With r²SCAN on HSE06 geometries, we obtain for the S_Si–Pt_Si complex in Si (charge -1, spin 1/2, about Cs symmetry, nucleus: Si with 4 Si at 2.36 to 2.37 Å, 5.96 Å from the atom with the most spin, mean of 2 alike) (remark: this charge is never the stable one; the isotropic part lacks core polarization) a ²⁹Si isotropic hyperfine coupling constant of -33.5 MHz and a ²⁹Si dipolar hyperfine coupling T (A∥ = a_iso + 2T) of -3.94 MHz.

With r²SCAN on HSE06 geometries, we obtain for the Si_Hf–F_O complex in hafnon (HfSiO4) (charge +2, spin 1/2, about C1 symmetry, nucleus: Si with 5 O at 1.69 to 1.93 Å and 1 Si at 2.52 Å, part of the defect, 3.15 Å from the atom with the most spin) (remark: the isotropic part lacks core polarization) a ²⁹Si isotropic hyperfine coupling constant of 1.51 MHz and a ²⁹Si dipolar hyperfine coupling T (A∥ = a_iso + 2T) of -0.32 MHz.

Calculations on Rh_Si in 4H-SiC (4H polytype, charge -2, spin 3/2, on the hexagonal site of Si, about C3v symmetry, nucleus: Si with 4 C at 1.83 to 1.90 Å, 3.08 Å from the atom with the most spin, mean of 3 alike) with HSE06 (remark: the isotropic part lacks core polarization) yield a ²⁹Si isotropic hyperfine coupling constant of -3.31 MHz and a ²⁹Si dipolar hyperfine coupling T (A∥ = a_iso + 2T) of 0.18 MHz.

Calculations on the Hf_Si–B_Si complex in quartz (SiO2) [P3_221] (charge 0, spin 1/2, about C1 symmetry, nucleus: Si with 4 O at 1.60 to 1.61 Å, 4.26 Å from the atom with the most spin) with PBEsol on HSE06 geometries (remark: the isotropic part lacks core polarization) yield a ²⁹Si isotropic hyperfine coupling constant of -1.74 MHz and a ²⁹Si dipolar hyperfine coupling T (A∥ = a_iso + 2T) of -0.28 MHz.

Calculations on Sn on Ge's site next to interstitial H in zinc-blende SiGe [F-43m] (an ordered alloy, charge 0, spin 1/2, about C3v symmetry, nucleus: Si with 4 Ge at 2.40 to 2.41 Å and 1 H at 2.53 Å, 5.93 Å from the atom with the most spin, mean of 3 alike) with r²SCAN on HSE06 geometries (remark: this charge is never the stable one; sensitive to the k-mesh; the isotropic part lacks core polarization) yield a ²⁹Si isotropic hyperfine coupling constant of -5.44 MHz and a ²⁹Si dipolar hyperfine coupling T (A∥ = a_iso + 2T) of -3.55 MHz.

With HSE06, we obtain for the Mg_Si–C_N complex in β-Si3N4 (charge 0, spin 1/2, on the N site with 3 Si at a mean 1.73 Å, about C1 symmetry, nucleus: Si with 3 N at 1.71 to 1.73 Å and 1 C at 1.91 Å, 1.91 Å from the atom with the most spin, the higher in isotropic coupling's size of 2 such) (remark: the isotropic part lacks core polarization) a ²⁹Si isotropic hyperfine coupling constant of 30.3 MHz and a ²⁹Si dipolar hyperfine coupling T (A∥ = a_iso + 2T) of -1.95 MHz.

Calculations on Cr_Si in sinoite (Si2N2O) (charge -2, spin 2, about C1 symmetry, nucleus: Si with 1 O at 1.58 Å and 3 N at 1.74 to 1.75 Å, 2.98 Å from the atom with the most spin) with HSE06 (remark: the isotropic part lacks core polarization) yield a ²⁹Si isotropic hyperfine coupling constant of -4.17 MHz and a ²⁹Si dipolar hyperfine coupling T (A∥ = a_iso + 2T) of -0.53 MHz.

Calculations on the P_Si–P_Si complex in zircon-type ZrSiO4 (charge +1, spin 1/2, about Cs symmetry, nucleus: Si with 4 O at 1.61 to 1.63 Å, 3.65 Å from the atom with the most spin, mean of 2 alike) with r²SCAN on HSE06 geometries (remark: this charge is never the stable one; the isotropic part lacks core polarization) yield a ²⁹Si isotropic hyperfine coupling constant of -0.79 MHz and a ²⁹Si dipolar hyperfine coupling T (A∥ = a_iso + 2T) of -0.58 MHz.

With PBEsol on HSE06 geometries, we obtain for the H_i–Si_Zr complex in monoclinic ZrO2 (charge 0, spin 1/2, about C1 symmetry, nucleus: Si with 3 O at 1.63 to 1.66 Å and 1 Zr at 2.87 Å, part of the defect and with the most spin) (remark: this charge is never the stable one; the isotropic part lacks core polarization) a ²⁹Si isotropic hyperfine coupling constant of -980 MHz and a ²⁹Si dipolar hyperfine coupling T (A∥ = a_iso + 2T) of -50.1 MHz.

Calculations on the Si_Hf–In_Hf complex in m-HfO2 (charge 0, spin 1/2, about C1 symmetry, nucleus: Si with 5 O at 1.67 to 1.84 Å, part of the defect, 1.73 Å from the atom with the most spin) with PBEsol on HSE06 geometries (remark: a lower, rearranged state exists; the isotropic part lacks core polarization) yield a ²⁹Si isotropic hyperfine coupling constant of 17.6 MHz and a ²⁹Si dipolar hyperfine coupling T (A∥ = a_iso + 2T) of -0.46 MHz.

Calculations on the Zr_La–Si_La complex in hexagonal La2O3 [P-3m1] (charge +1, spin 1/2, about Cs symmetry, nucleus: Si with 4 O at 1.64 to 1.70 Å, 1 Zr at 3.09 Å and 2 La at 3.23 Å, part of the defect, 3.09 Å from the atom with the most spin) with DD-PBE0 on HSE06 geometries (remark: this charge is never the stable one; the isotropic part lacks core polarization) yield a ²⁹Si isotropic hyperfine coupling constant of -39.7 MHz and a ²⁹Si dipolar hyperfine coupling T (A∥ = a_iso + 2T) of -0.43 MHz.